Simulation summary

At the AM05 level, NbIr5 [P2/m, No. 10] shows an electronic DOS in a window of about ±0.4 eV centered on the Fermi energy of 0.696 states/eV per atom.

At the HSE12s level, TiCu2Al [Fm-3m, No. 225] shows an electronic DOS in a window of about ±0.4 eV centered on the Fermi energy of 0.342 states/eV per atom.